Simulation summary

Formula	Symmetry	System	Functional	Emission width at 300 K (electron capture at charge -1) [eV]
ordered Sc₀.₁₂₅Al₀.₈₇₅N	Cm	Ag at the Al position, ordered alloy, Wyckoff position 2a, coordinated by 4 N at an average distance of 1.91 Å	DD-RSH-CAM	0.52